Computed values

optB88-vdW//rev-vdW-DF2 run on *CH3CH(CH2)CH3 → *CH3C(CH2)CH3 + *H on the Al/Ni-terminated NiAl(110) facet (remark: not checked against measurements) finished: energy change of the surface reaction, each species adsorbed on its own = -0.07 eV
HSE06 ΔSCF on r2SCAN+rVV10 geometries run on (101) surface of α-cristobalite SiO2 with a single-silanol density of 4.9 nm⁻², O atom (in Cl3H2HfO2Y; bonded to Hf and Y) of the adsorbed product of the step Y-O-H* + HfCl4 → Y-O-HfCl3* + HCl (earlier: YCp3 binds at O-H and loses Cp as CpH, then H2O replaces the grafted group's Cp with OH, releasing CpH (twice)), adsorbed at a surface density of 0.61 × 10¹⁴ per cm² (remark: not checked against measurements; one OH had gained or lost an atom beforehand, which the equation doesn't show; the product may have lower forms) finished: O 1s XPS peak shift in binding energy, referenced to O with 2 bonded H neighbours in H2O vapour = -3.74 eV
r2SCAN meta-GGA run on substitutional Cl at the O site in amorphous InGaZnO4 quenched at 3 K/ps, O site originally coordinated by Zn (1.99 Å) and two In (2.03, 2.05 Å), E_F at the CBM, referenced to ½Cl2 and ½O2 (remark: a learned potential made the glass; not checked against measurements; one site in one model; in a larger cell the conduction band may take its electrons; includes a lasting rearrangement of the glass) finished: energy required to form the defect in charge state -1 = 2.75 eV
r2SCAN meta-GGA run on amorphous multicomponent oxide with In, Ga and Zn cations in a mole ratio of 2:2:1, In atom (bonded to 6 O; 2.67 Å from the defect) at interstitial H (charge -1; as a hydroxyl; nearest metals Ga at 2.3 Å, In at 2.6 Å, In at 2.7 Å, Ga at 2.7 Å and In at 2.9 Å) (remark: such values missed their lab check, which had only other elements; a learned potential made the glass; the structure isn't a minimum in HSE06; metals trap two of the electrons, and in HSE06 such forms are almost never as stable as charge +1) finished: quadrupole coupling constant C_Q of ¹¹⁵In = 272 MHz, quadrupole asymmetry parameter η = 0.65
r2SCAN+rVV10 run on free-standing HfO2 slab (parent phase: monoclinic P21/c, orientation: (-101), cation layers: 8), 1 H2O adsorbed on each surface per 35 Å² cell (remark: not checked against measurements) finished: vertical distance from cation layer 1 to cation layer 2, counted from the surface and averaged over the upper and lower faces = 1.854 Å, vertical distance from cation layer 2 to cation layer 3, counted from the surface and averaged over the upper and lower faces = 2.041 Å, vertical distance from cation layer 3 to cation layer 4, counted from the surface and averaged over the upper and lower faces = 1.976 Å, vertical distance from cation layer 4 to cation layer 5, counted from the surface and averaged over the upper and lower faces = 1.966 Å
HSE06 hybrid DFT run on diamond cubic Si, Al-In pair (Al_Si–In_Si), charge -1, spin 1/2, about C3v symmetry, nucleus: Si with 3 Si at 2.33 to 2.34 Å and 1 In at 2.52 Å, 4.17 Å from the atom with the most spin, mean of 3 alike finished: atomic spin population (Voronoi partitioning) = 0.032 electrons, local s-channel spin population (PAW-sphere projection) = 0.001 electrons, p-projected spin magnetization within the atom's PAW sphere = 0.009 electrons, d-orbital spin population in the atom's PAW sphere = 0.002 electrons
scalar-relativistic Hartree-Fock run on isolated neutral Sc–Ni atom pair, lowest-energy state found, zero impact parameter, as a function of c.m. collision energy (remark: not checked against measurements) finished: apsis of the collision at 10 eV = 1.498 Å, apsis of the collision at 30 eV = 1.177 Å, apsis of the collision at 100 eV = 0.912 Å, apsis of the collision at 300 eV = 0.699 Å, apsis of the collision at 1000 eV = 0.511 Å, apsis of the collision at 3000 eV = 0.3444 Å
transition-state theory on rev-vdW-DF2//r2SCAN+rVV10 run on β-Si3N4(0001) with 6.0 OH and 6.0 NH per nm², carrying the product of O-H* + Ru(EtCp)2 → O-Ru(EtCp)* + EtCpH, reaction Ru(EtCp)* + H2 → RuH(EtCp)* + H* (with that H on an atom that held the fragment), 1.50 nm² supercell, gas pressure 10 Pa (remark: not checked against measurements; includes a rearrangement of the surface; the product can fall back, so it assumes a further step that takes 1 s; the slab has a lower form) finished: log10 of the site-normalised net rate (s⁻¹) at 150 °C, parallel reactions not considered = -12.8, log10 of the site-normalised net rate (s⁻¹) at 250 °C, parallel reactions not considered = -12.4, log10 of the site-normalised net rate (s⁻¹) at 350 °C, parallel reactions not considered = -12.2, log10 of the site-normalised net rate (s⁻¹) at 450 °C, parallel reactions not considered = -12.1
HSE06 on r2SCAN geometries run on amorphous In-Ga oxide (In:Ga = 1:2), In atom (neighbours O at 2.10, 2.11, 2.12, 2.18 and 2.29 Å; nearest metal Ga at 3.22 Å; 3.1 Å from the defect) at an O vacancy (charge +1; the missing O was bonded to 1 In and 2 Ga; nearest metals In at 2.1 Å, Ga at 2.3 Å, Ga at 2.4 Å, In at 3.1 Å and Ga at 3.5 Å) (remark: a learned potential made the glass; this form is never the stable one in HSE06) finished: l = 0 component of the spin population in the atom's PAW augmentation sphere = 0.005 electrons, p-projected spin density integrated over the atomic PAW sphere = 0.001 electrons, d-projected spin population within the atomic PAW sphere = 0.001 electrons
HSE06 hybrid DFT run on cubic GaAs, arsenic–gallium divacancy (V_As–V_Ga), charge -1, spin 1/2, about Cs symmetry, nucleus: Ga with 4 As at 2.45 to 2.47 Å, 4.07 Å from the atom with the most spin (remark: this charge is never the stable one) finished: atomic spin population (Voronoi partitioning) = 0.022 electrons, local s-channel spin population (PAW-sphere projection) = 0.006 electrons, p-projected spin magnetization within the atom's PAW sphere = 0.011 electrons, d-orbital spin population in the atom's PAW sphere = 0.003 electrons
HISS run on an O vacancy near the interface of amorphous HfO2 on amorphous InGa3Zn2O8, 1.7 Å into the amorphous InGa3Zn2O8 from interface 2, at a site bonded to 2 Ga + 1 In + 1 Zn (remark: one site in one model; a metastable level in HSE06; the glass itself may hold the carrier; includes a wider rearrangement of the stack; not converged with the cell's size; the same calculation in HSE06 missed its lab check) finished: +1/0 CTL referenced to the VBM of amorphous InGa3Zn2O8 = 2.96 eV
r2SCAN+rVV10//rev-vdW-DF2 run on solid Si6O7Cl10 (SMILES Cl[Si]1(Cl)O[Si](Cl)(Cl)O[Si]2(Cl)O[Si](Cl)(Cl)O[Si](Cl)(Cl)O[Si](Cl)(O1)O2), crystalline molecular solid, P21/m symmetry, primitive-cell Z = 2 (remark: the same calculation in rev-vdW-DF2 missed its lab check on differences between like compounds) finished: sublimation energy excluding zero-point and thermal contributions = 148.5 kJ/mol, molar enthalpy of sublimation at T = 298 K, taken as the electronic sublimation energy minus 2RT = 143.5 kJ/mol
PBEsol + transition-state theory with r2SCAN vibrations run on RhSi (No. 198), 0.2 at% Si above stoichiometry (remark: the same calculation in r2SCAN missed its lab check on diffusion in compounds; a lower path may exist) finished: Arrhenius activation energy of the Rh net-transport diffusion coefficient (not the tracer one) at 300 °C = 2.87 eV, log10 D_Rh (cm²/s) at 100 °C, net transport, not tracer = -41.0, log10 D_Rh (cm²/s) at 300 °C, net transport, not tracer = -27.5, log10 D_Rh (cm²/s) at 400 °C, net transport, not tracer = -23.7
DFT (PBEsol) run on LiPdGa2 (No. 225), structure optimized with r2SCAN finished: areal ballistic conductance for transport normal to the (001) plane = 0.668 ×10¹⁵ S/m², areal ballistic conductance for transport normal to the (110) plane = 0.676 ×10¹⁵ S/m², areal ballistic conductance for transport normal to the (111) plane = 0.700 ×10¹⁵ S/m²
ωB97M-V//ωB97X-D3(BJ) run on gas-phase dissociation TiCl4(PMe3)⁻ → TiCl4⁻ + PMe3 (remark: not checked against measurements; far from the other functionals) finished: reaction energy for dissociation at 0 K = 0.53 eV
r2SCAN meta-GGA run on amorphous In-Ga-Zn oxide (In:Ga:Zn = 3:1:1), O atom (bonded to 2 In and 1 Zn; 3.28 Å from the defect) at interstitial H (charge +1; as a hydroxyl; nearest metals Ga at 2.6 Å, In at 2.6 Å, In at 2.6 Å, In at 3.0 Å and Zn at 3.2 Å) (remark: not checked against measurements; a learned potential made the glass; without the cell's charged background, about 0.2 eV higher per unit of positive charge; with the core hole its sign may differ) finished: initial-state oxygen 1s core-electron binding energy minus its mean value in the film without defects = -0.04 eV, initial-state ΔBE(O 1s) vs. the same atom without the defect = 0.09 eV
binary-encounter-Bethe (BEB) theory on Hartree-Fock orbitals with an ωB97M-V threshold run on gaseous Si(iBu)F3, name: trifluoro(isobutyl)silane (remark: not checked against measurements) finished: peak value of the total electron ionisation cross-section Q_ion = 14.6 Å², electron energy at the ionization cross section maximum = 90 eV
rev-vdW-DF2 with spin-orbit coupling run on 5-layer stack of WS2 in AbA BcB CbC BcB CaC stacking, site order: bottom to top, uppercase = anion (remark: not checked against measurements) finished: E_v(Γ) vs. top-surface vacuum level = -5.422 eV, fraction of the VBM state localized on layer 1 from the bottom = 4 %, fraction of the VBM state localized on layer 2 from the bottom = 21 %, fraction of the VBM state localized on layer 3 from the bottom = 35 %, fraction of the VBM state localized on layer 4 from the bottom = 30 %, fraction of the VBM state localized on layer 5 from the bottom = 9 %
HSE06-D3(BJ)//r2SCAN+rVV10 run on H-covered 4H-SiC(0001) with bilayer steps, apart from the reacting sites, reaction SiH4(g) → SiH3* + H* (dissociative adsorption; SiH3 goes to the C atom and H to the Si atom) at an atom of a step's edge and the lower terrace's nearest (bare C and bare Si), slab model with a 2.62 nm² lateral cell (remark: not checked against measurements) finished: adsorption energy before reaction (negative if bound) = -0.33 eV, overall reaction energy, from the separated reactants to the product = -3.68 eV
r2SCAN meta-GGA run on amorphous Ga2O3 (a-Ga2O3), Ga atom (bonded to 5 O; 3.79 Å from the defect) at interstitial H (charge -1; as H on metal; nearest metals Ga at 1.5 Å, Ga at 2.9 Å, Ga at 2.9 Å, Ga at 3.0 Å and Ga at 3.3 Å) (remark: such values missed their lab check; a learned potential made the glass; usually not the lowest form at this charge; the sign means little, as η is near 1) finished: C_Q(⁷¹Ga) = 6.4 MHz, quadrupole asymmetry parameter η = 0.91
RPBE//rev-vdW-DF2 run on the reaction AlH(CH3)2* → AlH(CH3)* + CH3* on Al-terminated RuAl(100) (remark: the saddle has no imaginary mode on a rigid slab) finished: activation barrier relative to the adsorbed reactant = 0.69 eV, transition-state level on the energy profile, with the gas-phase reactant as zero = -0.59 eV
harmonic transition-state theory on optB88-vdW//rev-vdW-DF2 run on SiI3 transfer from adsorbed cyclo[CH(SiI3)CHCHCHCH] to the Si-terminated PtSi(011) surface (indexed with b < a < c) to leave adsorbed Cp (remark: the same calculation in rev-vdW-DF2 missed its lab check on barriers) finished: log10 k_f(200 °C) in s⁻¹ = 0.9, log10 k_f(300 °C) in s⁻¹ = 3.2, log10 k_f(400 °C) in s⁻¹ = 4.9, log10 of the reaction probability per gas-surface collision at 300 °C = 0.0
B2GP-PLYP-D3(BJ)//ωB97X-D3(BJ) run on gas-phase dissociative ionization e⁻ + GeH(vinyl) → GeH⁺ + C2H3 + 2 e⁻ (remark: not checked against measurements) finished: thermodynamic threshold energy at 0 K = 10.93 eV
ωB97M-V//ωB97X-D3(BJ) run on Au⁺ + PF3 dissociation channel of gaseous Au(PF3)⁺ (remark: not checked against measurements; unsure, as CCSD(T) disagrees) finished: reaction energy for dissociation at 0 K = 2.41 eV
LDA on r2SCAN geometries run on ZnTe (No. 216), γ-line for a rigid shift of 1/2[1-10] on the (111) plane, glide-type plane, not shuffle (remark: not checked against measurements) finished: unstable SFE with out-of-plane relaxation only = 2214 mJ/m²
ωB97X-D3(BJ) run on intermediate of the gas-phase silylation Ir(acac)(CO)2 + SiHCl3 → Ir(SiCl3)(CO)2 + Hacac, singlet, whose only reacting bonds are the old Ir-O and the new Ir-Si; Hacac: acetylacetone (enol), acac: acetylacetonate finished: S − ΣS(free reactants) at 298 K, 1 bar = -161.6 J/(mol K), iridium–hydrogen interatomic distance for the additional bond joining the reactants = 1.60 Å, Mayer bond order of the extra iridium–hydrogen bond connecting the two reactant fragments = 0.83, Hirshfeld fragment charge (first reactant) = 0.22 e
r2SCAN+rVV10 run on clean Si(001)-2×1, with its top layer of Ge, reaction S (adatom) + Ge (top layer) → S (top layer) + Ge (adatom) (incorporation of an adatom), simulation box cross-sectional area: 2.36 nm2 (remark: its k-points omit Γ, so the gap may be too wide) finished: highest occupied level of the slab (with S as an adatom, relative to vacuum) = -5.29 eV, lowest unoccupied level of the slab (with S as an adatom, relative to vacuum) = -4.56 eV, highest occupied level of the slab (with S in the top layer, and the Ge atom that it displaced as an adatom nearby, relative to vacuum) = -5.18 eV, lowest unoccupied level of the slab (with S in the top layer, and the Ge atom that it displaced as an adatom nearby, relative to vacuum) = -4.45 eV
HSE06 on r2SCAN+rVV10 geometries run on ZrO2 in the tetragonal P42/nmc phase with 6.25% germanium substitution on the cation sublattice, +2% biaxial strain relative to the polar phase's (001) plane, lowest-energy orientation for this phase, one Zr30Ge2O64 SQS cell (remark: not checked against measurements; the tetragonal cell is distorted, and is tetragonal only on average) finished: calculated electronic band gap (counting any defect levels) = 5.72 eV
r2SCAN meta-GGA run on amorphous multicomponent oxide with In, Ga and Zn cations in a mole ratio of 2:1:1, O atom (bonded to 3 In; 3.85 Å from the defect) at interstitial H (charge -1; as a hydroxyl; nearest metals Zn at 2.5 Å, Zn at 2.6 Å, Ga at 2.7 Å, In at 2.8 Å and Ga at 3.0 Å) (remark: not checked against measurements; a learned potential made the glass; the structure isn't a minimum in HSE06; metals trap two of the electrons, and in HSE06 such forms are almost never as stable as charge +1; includes a lasting rearrangement of the glass; without the cell's charged background, about 0.2 eV higher per unit of positive charge; with the core hole its sign may differ) finished: initial-state oxygen 1s core-electron binding energy minus its mean value in the film without defects = -0.26 eV, initial-state ΔBE(O 1s) vs. the same atom without the defect = 0.13 eV
ωB97M-V//ωB97X-D3(BJ) run on gaseous Mo(OSiH2OSiH2OH)(N(CH3)2)3 finished: ground-state spin multiplicity = 1
rev-vdW-DF2 run on atomic iodine overlayer on the ruthenium (0001) surface, slab area 1.02 × 10⁻¹⁴ cm² per cell finished: work function Φ at 6.9 nm⁻² = 4.61 eV, layer-averaged Bader charge of the adsorbates at a surface density of 6.9 nm⁻² = -0.19 e, work function Φ at 7.9 nm⁻² = 4.90 eV, layer-averaged Bader charge of the adsorbates at a surface density of 7.9 nm⁻² = -0.15 e, work function Φ at 8.8 nm⁻² = 4.56 eV, layer-averaged Bader charge of the adsorbates at a surface density of 8.8 nm⁻² = -0.15 e
DFT-LDA run on Sr/Mo co-doped tetragonal ZrO2 (P42/nmc) with 6.25% Sr and 6.25% Mo on the cation sites, fully relaxed, single Zr28Sr2Mo2O64 SQS (remark: not checked against measurements) finished: smallest pseudocubic lattice constant = 5.054 Å, intermediate pseudo-cubic cell parameter = 5.104 Å, max(a_pc, b_pc, c_pc) = 5.123 Å